Calculated properties

When RuSiY (1 0 0) (P4/nmm) (18.7 Å thick layer) is calculated with HSE06 hybrid DFT (remark: doubtful: it includes the strain energy of another functional's geometry), the surface energy is 1.88 J m-2.

We ran DFT (PBEsol) on Co<sub>3</sub>CuPt<sub>4</sub> (1 1 0) (P4/mmm) (5.7 Å thick layer) and found that its N(E) within ~0.2 eV of E<sub>F</sub> is 1.409 states/eV per atom, its spin polarisation in the vicinity of the Fermi level is -59.78 % and its highest spin moment of any atom is 2.085 μ_B.

When Be3Mn4Si3O12Se (P-43n) is calculated with DFT (PBEsol) (remark: not the ground state), the modulus of rigidity (Hill average) is 42.60 GPa, the Young's modulus (Voigt–Reuss–Hill average) is 114.5 GPa, the C11 is 166.9 GPa, the C12 is 99.44 GPa, the C44 is 49.79 GPa and the highest spin moment of any atom is 4.139 μ_B.

When the point defect Ta<sub>Ti</sub> (8-fold site) in Ru<sub>3</sub>Ti<sub>4</sub>W (P4/mmm) (1/16 substitution) is calculated with r2SCAN meta-GGA, the ΔE<sub>sub</sub> is 0.47 eV.

We ran DFT (PBEsol) on OsTlO3 (R-3) (remark: without LO-TO splitting) and found that its top zone-centre optical mode is 643 1/cm.

We ran r2SCAN+rVV10 on CoMgO<sub>6</sub>Y<sub>2</sub> (11-20) (R-3) (5.4 Å thick layer) and found that its calculated band gap is 0.76 eV.

We ran r2SCAN meta-GGA on the (110) surface of TaRu2In (Fm-3m) (8.9 Å film) (remark: doubtful) and found that its N(E) within ~0.2 eV of E<sub>F</sub> is 0.578 states/eV per atom.

When the (100) surface of Mg2CdS2Se (Cmc21) (12.3 Å film) is calculated with DFT-LDA, the valence band maximum below the vacuum level is 6.20 eV.

When a neutral Mg-on-Pt antisite (site 3 of 5) in Mg3Pt12Ag (P4/mmm) (32-atom cell) is calculated with HISS, the N(E) within ~0.4 eV of E<sub>F</sub> is 0.551 states/eV per atom.

We ran MS0 on the neutral point defect Mg<sub>Si</sub> (5-fold site) in MgPd<sub>4</sub>Si<sub>3</sub>Sr<sub>2</sub> (P-4m2) (pure-element reservoirs, 40-atom supercell) (remark: doubtful: it includes the strain energy of another functional's geometry) and found that its formation energy is 0.18 eV.

We ran DFT (PBEsol) on Ag<sub>2</sub>PdSc<sub>3</sub> (P4/mmm) and found that its mean atomic volume is 18.7 Å^3/atom.

We ran HSE06 hybrid DFT on ordered In<sub>0.75</sub>Al<sub>0.25</sub>Sb (11-20) (P3m1) (11.3 Å thick layer) and found that its ⟨d<sub>NN</sub>⟩ is 2.755 Å, its geometric slab thickness excluding atomic radii is 9.765 Å and its shortest interatomic distance is 2.625 Å.

We ran EV93 on Ag<sub>2</sub>Au<sub>2</sub>La (I4/mmm) and found that its N(E) within ~0.2 eV of E<sub>F</sub> is 0.415 states/eV per atom.

We ran DFT-LDA on a neutral Sr vacancy in Li2SrAsH (Cmcm) (40-atom cell) and found that its highest spin moment of any atom is 0.025 μ_B.

When the neutral point defect V<sub>Mg</sub> in LaMgSn (P6<sub>3</sub>/mmc) (pure-element reservoirs, 36-atom supercell) is calculated with DFT (PBEsol), the formation energy is 0.60 eV.

We ran HSE06 hybrid DFT on a (0001)-cut slab of Pd<sub>3</sub>Rh<sub>2</sub> (thickness ≈ 11 Å, indexed as {111} in the underlying cubic cell, Co substituted for the outermost Rh) and found that its calculated band gap is 0.00 eV.

When the point defect Sb<sub>Te</sub> (site 1 of 3) in Cd<sub>5</sub>MgTe<sub>6</sub> (P-4m2) (1/12 substitution) is calculated with BLYP (remark: doubtful: it includes the strain energy of another functional's geometry), the ΔE<sub>sub</sub> is 1.55 eV.

When the point defect O<sub>N</sub> in eta-N<sub>2</sub>Ti<sub>3</sub> (1/14 substitution) is calculated with WC, the N(E) within ~0.4 eV of E<sub>F</sub> is 0.532 states/eV per atom.

We ran r2SCAN+rVV10 on Pb substituting for In in InAl3BAs5 (R3m) (1 in 4) (remark: doubtful: the moment doesn't fit the electron count, so bands are partly filled on this k-mesh) and found that its net magnetic moment of the simulation cell (spin only) is 0.556 μ_B and its highest spin moment of any atom is 0.088 μ_B.

When Ag<sub>4</sub>Pd<sub>3</sub> (Immm) is calculated with DFT (PBEsol), the lowest optical phonon frequency at Γ (imaginary shown as negative) is 53.99 1/cm.

When NNb<sub>2</sub>Zr (1 0 0) (P4/nmm) (4.9 Å thick layer) is calculated with r2SCAN meta-GGA, the ⟨d<sub>NN</sub>⟩ is 2.251 Å, the geometric slab thickness excluding atomic radii is 3.199 Å and the shortest interatomic distance is 1.978 Å.

When the point defect Si<sub>As</sub> in AsNa<sub>3</sub>Se<sub>3</sub> (R3c) (1/4 substitution) is calculated with DFT (PBEsol) (remark: doubtful), the calculated widest DOS gap near the Fermi level E<sub>F</sub> is 0.575 eV.

We ran rVV10 on AlInS<sub>2</sub>Te (Cm) and found that its formation energy is -0.69 eV/atom.

We ran HSE06+D3 on a 2D slab of CdH<sub>3</sub>I<sub>3</sub>S (P1) (1-layer) and found that its geometric thickness (center to center of the outermost atoms) is 3.369 Å, its a is 4.544 Å and its b is 8.847 Å.

We ran DFT (PBEsol) on the point defect Zn<sub>Si</sub> in Cu<sub>5</sub>S<sub>7</sub>Si<sub>2</sub> (P1) (1/4 substitution) and found that its N(E) within ~0.4 eV of E<sub>F</sub> is 0.478 states/eV per atom.

We ran PET-OMat-S (machine-learned potential) on PbSSeSn (Cm) (remark: without LO-TO splitting) and found that its top zone-centre optical mode is 186 1/cm.

When FeGe<sub>2</sub>In<sub>3</sub>Sc<sub>3</sub> (P-62m) is calculated with DFT (PBEsol), the formation energy is -0.48 eV/atom.

We ran r2SCAN meta-GGA on AuSbSn (R3) and found that its a is 6.860 Å and its lattice parameter c is 16.87 Å.

We ran r2SCAN+SOC on the point defect Sr<sub>La</sub> (11-fold site) in Cu<sub>2</sub>La<sub>5</sub>Ni<sub>5</sub> (C2/m) (1/15 substitution) (remark: doubtful: it includes the strain energy of another functional's geometry) and found that its ΔE<sub>sub</sub> is 0.91 eV.

We ran HSE06 hybrid DFT on the point defect F<sub>O</sub> (6-fold site) in tetragonal O<sub>3</sub>SrTi (16.7% F doping) and found that its calculated E<sub>gap</sub> (HOMO-LUMO) is 0.000 eV.

We ran evGW0@PBEsol on BaIn<sub>2</sub>O<sub>4</sub> (P2<sub>1</sub>/m) and found that its 50th-percentile optical transition energy is 9.728 eV.

We ran RS-DDH on the point defect Ti<sub>W</sub> in wolframite-type MgO<sub>4</sub>W (1/8 substitution) and found that its calculated E<sub>gap</sub> (HOMO-LUMO) is 2.947 eV, its net magnetic moment of the simulation cell (spin only) is 2 μ_B and its highest spin moment of any atom is 0.826 μ_B.